DFT results

[r2SCAN] Cd6S2Se5Zn (R3m, #160), -2.4% biaxial strain in the (0001) plane: hole effective mass mh* harmonically averaged over directions = 0.313 m_0, ΔE vs. the undeformed cell = 9.668 meV/atom, average in-plane stress (tensile positive) = -2.271 GPa
[LAK] AuCuPtSc (Pmmm, #47), +1.5% biaxial strain in the (001) plane: theoretical band gap = 0.00 eV
[PBEsol+D3(BJ)] CdBi2S4 (R-3m), +1.5% uniaxial strain along [1-100], other dimensions held: hole effective mass mh* harmonically averaged over directions = 0.359 m_0, ΔE vs. the undeformed cell = 1.798 meV/atom, uniaxial stress σ (positive in tension) = 1.648 GPa
[r²SCAN+rVV10] Ba2MnNbO6 (Fm-3m), spins alternating (001) planes: theoretical band gap = 0.00 eV
[HSE06] Al3As2InP2 (P3m1, #156), -0.5% uniaxial strain along [11-20]: theoretical smallest direct gap = 2.405 eV, hole effective mass mh* harmonically averaged over directions = 0.327 m_0, ΔE vs. the undeformed cell = 0.205 meV/atom, uniaxial stress σ (positive in tension) = -0.576 GPa
[MACE-MPA-0 (machine-learned potential)] CuPd2Sc3 (P-3m1, #164) (remark: without LO-TO splitting): highest phonon wavenumber at q = 0 (without LO–TO splitting) = 186 1/cm
[r2SCAN] Ga3PtY4 (Imm2, #44), at 2 GPa: volume per atom = 22.9 Å^3/atom
[SOGGA11] quaternary Heusler CoMnRhSn: enthalpy of formation = -0.33 eV/atom